{"compound": "SrNi2As2", "system": "(101) film, about 8 Å thick (on the ordered crystal's own axes), with Ge for the outermost As", "method": "DFT-PBEsol", "density of states within about 0.2 eV of the Fermi level [states/eV per atom]": 0.441}
{"compound": "Cd₂AsBr", "space_group": "P3m1, No. 156", "system": "antimony atom occupying a cadmium lattice site (SbCd) (4-fold site), 1/18 substitution", "method": "DFT-r2SCAN", "remark": "doubtful: the moment doesn't fit the electron count, so bands are partly filled on this k-mesh", "net spin moment of the cell [μB]": 2, "largest spin moment on one atom [μB]": 0.454}
{"compound": "GeSiO4", "space_group": "P21", "system": "(001) surface, 7.1 Å film", "method": "PBE0@PBE", "calculated smallest direct gap [eV]": 5.385}
{"compound": "SnGe₄Si", "space_group": "Imm2, No. 44", "system": "(100) face, d_slab = 8.2 Å, hydrogen termination", "method": "DFT-PBE", "electron affinity [eV]": 3.69}
{"compound": "Sn₂SiGeO₈", "space_group": "Cmmm, No. 65", "method": "r2SCAN+rVV10", "volume [Å³ per atom]": 10.2}
{"compound": "ZrNi", "system": "(001) film, about 8 Å thick, with Pt for the outermost Ni", "method": "DFT-PBE", "density of states within about 0.2 eV of the Fermi level [states/eV per atom]": 0.916}
{"compound": "brucite (MgH₂O₂)", "system": "two-dimensional structure, 1 ML", "method": "r2SCAN+D3(BJ)", "electron affinity [eV]": 0.71}
{"compound": "rh-In₂O₃", "system": "(0001) face, film thickness 9.8 Å", "measured": "bulk In2O3 (corundum type, R-3c): band gap 3.0 eV (approximate)", "method": "DFT-PBEsol", "calculated band gap [eV]": 1.29}
{"compound": "Zn2SeTe", "space_group": "Pm", "system": "neutral Zn vacancy (site 1 of 6), 24-atom cell, from the pure elements", "method": "DFT-PBEsol", "formation energy [eV]": 2.41}
{"compound": "PtGeO₃", "space_group": "Cc, No. 9", "method": "MACE-MPA-0 (machine-learned potential)", "bulk modulus [GPa]": 86}
{"compound": "tetragonal GeO₂", "system": "(100) face, film thickness 4.4 Å", "method": "DFT-PBEsol", "electron affinity [eV]": 6.05}
{"compound": "Li₂TaNbO₆", "space_group": "R3, No. 146", "system": "neutral lithium monovacancy (VLi) (site 2 of 2), 40-atom cell, chemical potentials of the pure elements", "method": "PW91", "remark": "doubtful: it includes the strain energy of another functional's geometry", "formation energy [eV]": 5.69}
{"compound": "ordered InP₀.₅Sb₀.₅", "space_group": "R3m, No. 160", "system": "(11-20) face, film thickness 6.6 Å", "method": "SevenNet-0 (machine-learned potential)", "surface energy [J/m²]": 0.34}
{"compound": "C15 HfMo₂", "system": "titanium atom occupying a hafnium lattice site (TiHf), 1/8 substitution", "method": "DFT-PBEsol", "substitution energy [eV]": 0.56}
{"compound": "CsGaS2-mC16", "space_group": "C2/c", "system": "neutral Cs vacancy, 32-atom cell, from the pure elements", "method": "DFT-PBEsol", "remark": "doubtful: it includes the strain energy of another functional's geometry", "formation energy [eV]": 3.82}
{"compound": "RuCo₂NiSi₈", "space_group": "Cmmm, No. 65", "method": "PET-OMat-S (machine-learned potential)", "formation energy [eV per atom]": -0.38}
{"compound": "Zn₅SSe₂Te₂", "space_group": "Cm, No. 8", "method": "Stillinger-Weber (force field)", "bulk modulus [GPa]": 82}
{"compound": "low quartz (SiO₂)", "system": "fluorine atom occupying an oxygen lattice site (FO), 5.56% F-doped", "measured": "undoped SiO2 (hexagonal, P3121): band gap 8.9 eV (direct)", "method": "mBJ", "calculated widest gap near the Fermi level [eV]": 4.300, "calculated gap between filled and empty levels [eV]": 0.000}
{"compound": "Lu₄O₃S₃", "space_group": "Pm, No. 6", "method": "DFT-PBEsol", "formation energy [eV per atom]": -2.78}
{"compound": "TaMoPt4Si6", "space_group": "Pm", "method": "DFT-PBE", "lattice constant a [Å]": 5.532, "lattice constant b [Å]": 3.555, "lattice constant c [Å]": 9.292}
{"compound": "Si₄GeC₃", "space_group": "P-43m, No. 215", "system": "nitrogen atom occupying a germanium lattice site (NGe), 1/4 substitution", "method": "DFT (LDA)", "remark": "doubtful: it includes the strain energy of another functional's geometry", "substitution energy [eV]": -5.22}
{"compound": "ordered ZrSe₁.₅S₀.₅", "system": "two-dimensional structure", "method": "HSE06@PBE", "ionization energy [eV]": 6.22}
{"compound": "Ti₂CN", "space_group": "R-3m, No. 166", "system": "oxygen atom occupying a nitrogen lattice site (ON), 1/7 substitution", "method": "DFT-PBE", "remark": "doubtful: it includes the strain energy of another functional's geometry", "substitution energy [eV]": -1.83}
{"compound": "NbMoSe₂Te₂", "space_group": "P-6m2, No. 187", "system": "tantalum atom occupying a niobium lattice site (TaNb), 1/4 substitution", "method": "optB88-vdW", "remark": "doubtful: it includes the strain energy of another functional's geometry", "substitution energy [eV]": 0.10}